Calculated properties

crystal, space group, functional, result
cubic Zn7Ru9Sb8, Fm-3m, r²SCAN, Ru 4d PDOS per atom integrated over occupied states 7.8; EF-referenced center of mass of the occupied Ru 4d partial DOS -2.04 eV; Zn 3d PDOS per atom integrated over occupied states 9.9; EF-referenced center of mass of the occupied Zn 3d partial DOS -7.24 eV; Sb 5s PDOS per atom integrated over occupied states 1.6; EF-referenced center of mass of the occupied Sb 5s partial DOS -9.77 eV
rhombohedral ordered RaTe0.5S0.5, R-3m, r2SCAN+rVV10, Te 5s PDOS per atom integrated over occupied states 1.9; occupied Te 5s band centre relative to the VBM -9.09 eV; Te 5p PDOS per atom integrated over occupied states 5.4; occupied Te 5p band centre relative to the VBM -0.70 eV; S 3p PDOS per atom integrated over occupied states 5.5; occupied S 3p band centre relative to the VBM -1.28 eV
monoclinic NpTh2N5, C2/c, r²SCAN, Th 6d PDOS per atom integrated over occupied states 1.7; occupied Th 6d band centre relative to the VBM -2.87 eV; Th 5f PDOS per atom integrated over occupied states 0.6; occupied Th 5f band centre relative to the VBM -1.65 eV; Np 6d PDOS per atom integrated over occupied states 1.9; occupied Np 6d band centre relative to the VBM -3.27 eV
orthorhombic NpNa2RbO5, Immm, r²SCAN, O 2p PDOS per atom integrated over occupied states 4.7; occupied O 2p band centre relative to the VBM -2.08 eV
trigonal Ni2HgRb3F9, P-3m1, r2SCAN+U, F 2p PDOS per atom integrated over occupied states 5.8; occupied F 2p band centre relative to the VBM -2.39 eV
hexagonal Sr3Ba2As3, P6_3/mcm, r2SCAN+rVV10, Ba 5p PDOS per atom integrated over occupied states 6.0; EF-referenced center of mass of the occupied Ba 5p partial DOS -14.22 eV; As 4s PDOS per atom integrated over occupied states 1.8; EF-referenced center of mass of the occupied As 4s partial DOS -10.14 eV; As 4p PDOS per atom integrated over occupied states 4.9; EF-referenced center of mass of the occupied As 4p partial DOS -2.16 eV
orthorhombic La2NTe, Cccm, r2SCAN+rVV10, Te 5s PDOS per atom integrated over occupied states 1.7; occupied Te 5s band centre relative to the VBM -11.39 eV; Te 5p PDOS per atom integrated over occupied states 4.6; occupied Te 5p band centre relative to the VBM -3.04 eV
orthorhombic NpNaK2O5, Immm, r²SCAN, K 3p PDOS per atom integrated over occupied states 6.0; occupied K 3p band centre relative to the VBM -12.36 eV; Np 6d PDOS per atom integrated over occupied states 1.8; occupied Np 6d band centre relative to the VBM -3.40 eV; Np 5f PDOS per atom integrated over occupied states 3.5; occupied Np 5f band centre relative to the VBM -2.12 eV